compound  case  theory  remark  result
H-covered Si0.5Ge0.5(100) surface (2×1, 1 H on each dimer atom)  etch step (*Ge)(*Si)GeF2 + HF(g) + H2O(g) → (*Ge)GeF3 + *SiH + H2O(g) (HF breaking the Ge-Si back bond, with H2O as the proton's relay; once the site has reacted with 1 HF), reacting Ge with initial Ge–F 1.75, 1.77 Å, Ge–Si 2.39 Å and Ge–Ge 2.43 Å, 2.39 Å bond cleaved, 1.22 nm² supercell  r2SCAN+rVV10  one random arrangement of the alloy  transition-state shift in the cell's outward dipole moment, referenced to the surface before the step 0.15 e Å; partial atomic charge (Hirshfeld) of the reacting Si in the transition structure -0.04 e; partial atomic charge (Hirshfeld) of the reacting Ge in the transition structure 0.41 e; partial atomic charge (Hirshfeld) of the reacting F in the transition structure -0.23 e; partial atomic charge (Hirshfeld) of the reacting O in the transition structure -0.12 e; Δμ per cell along the outward normal (final minus initial surface, any gaseous product removed) -0.14 e Å
fluorinated TiO2(101) (anatase) bearing 5.2 terminal F/nm² and 5.2 bridging F/nm²  etch step *TiF2 + HCl(g) → *TiF2-Cl + H (on 1 O) (HCl splitting its H-Cl bond), in-plane cell area of 1.16 nm²  r2SCAN+rVV10  -  Δμz per cell (surface with adsorbed products − initial surface, z pointing out of the surface) -0.01 e Å
fluorinated bixbyite In2O3(111), with 10.1 F per nm²  etch step *InF3 + HF(g) → *InF3-F + H (on 1 O) (HF splitting its H-F bond), at a site with one In that starts bonded to O at 2.09, O at 2.17, O at 2.29, F at 2.11, F at 2.16 and F at 2.24 Å, 1.78 nm² cell  r2SCAN+rVV10  a surface atom is also pulled from its site; the surface has many forms, and lower ones may exist  Δμz per cell (surface with adsorbed products − initial surface, z pointing out of the surface) 0.08 e Å
(0001) surface of β-Si3N4 terminated by NH2 (6.0 nm⁻²) and NH (6.0 nm⁻²)  etch step (*N)2(*NH)SiBr + H2O(g) → (*N)2(*NH)Si(OH) + HBr(g) (H2O replacing Br), in-plane cell area of 1.50 nm²  r2SCAN+rVV10  -  Δμ per cell along the outward normal (final minus initial surface, any gaseous product removed) 0.27 e Å
(110) surface of germanium with every outermost atom terminated by a single hydrogen atom  etch step (*Ge)(*GeH)2GeH + N2O(g) → (*GeH)2GeH-O-*Ge + N2(g) (N2O inserting O into the Ge-Ge back bond), in-plane cell area of 1.36 nm²  r2SCAN+rVV10  -  transition-state shift in the cell's outward dipole moment, referenced to the surface before the step -0.03 e Å; partial atomic charge (Hirshfeld) of the reacting N in the transition structure 0.15 e; partial atomic charge (Hirshfeld) of the reacting O in the transition structure -0.11 e; Δμ per cell along the outward normal (final minus initial surface, any gaseous product removed) -0.02 e Å
monoclinic HfO2(-111), bare  reaction ZnEt2 → ZnEt* + Et* (dissociative adsorption), simulation cell of area 1.31 nm²  r2SCAN+rVV10  -  change in the outward cell dipole on forming the adsorbed products, relative to the surface before the step 0.10 e Å
(101) surface of α-cristobalite SiO2 with a single-silanol density of 4.9 nm⁻²  etch step (*NH)SiF2(CH3) + HCl(g) → *NH2 + SiClF2(CH3)(g) (HCl breaking the last Si-N back bond), in-plane cell area of 1.63 nm²  r2SCAN+rVV10  the saddle covers only a later part of the step  transition-state shift in the cell's outward dipole moment, referenced to the surface before the step -0.92 e Å
clean m-ZrO2 (001) surface  etch step CF4(g) → CF3 (on 1 O and 1 Zr) + F (on 2 Zr) (CF4 breaking its C-F bond), in-plane cell area of 1.07 nm²  r2SCAN+rVV10  the surface is metastable, as it has a lower form  Δμz per cell (surface with adsorbed products − initial surface, z pointing out of the surface) -0.17 e Å